gaseous MoO2(OEt)⁺, cation of: ethoxodioxomolybdenum; ωB97M-V//ωB97X-D3(BJ); multiplicity of the electronic ground state: 1
P_Ta defect 0.8 Å beneath the Si-terminated (10-12) surface of TaSi2, P relaxes off the site; rev-vdW-DF2 (remark: this method missed its lab check on pure metals; reference state: metastable, as a structure with a displaced host atom lies lower); seg. energy (ref. like site at depth 4.2 Å, negative favors this site): -2.01 eV
tetragonal Au2Si2Sr (space group I4/mmm), r2SCAN structure; r²SCAN + SOC + Boltzmann transport with a constant mean free path (remark: the same calculation in r2SCAN missed its lab check); low-field ordinary Hall constant at 295 K for a field applied along the a direction (positive if hole-like): 0.460 ×10⁻¹⁰ m³/C; weak-field ordinary Hall constant at 295 K for a c-axis field (positive if hole-like): -1.44 ×10⁻¹⁰ m³/C; direction-averaged initial slope dρ_H/dB of the ordinary Hall resistivity at 295 K (negative if electron-like): -0.171 ×10⁻¹⁰ m³/C
hydroxylated m-ZrO2(-111) slab with 4.5 bridge-bonded OH per nm² of surface, surface O atom (bonded to H and Zr, and to Si of the adsorbate; 0.5 Å above the adsorbate-free surface's top heavy atom) beside reacted SiH2Cl2 (split into SiH2 (on O) and 2 × Cl (on Zr)), coverage 0.75 per nm²; r²SCAN ΔSCF on r²SCAN+rVV10 geometries (remark: its lab check passed, but had no case like this; other products may be lower); O 1s core-level binding energy (CLBE, from the surface's pre-adsorption vacuum level, aligned to one measured peak): 537.59 eV; O 1s core-level shift with respect to the substrate line: 2.93 eV; initial-state part of BE(O 1s) − BE(substrate O 1s): 1.45 eV; relaxation contribution to the O 1s chemical shift with respect to the substrate peak: 1.48 eV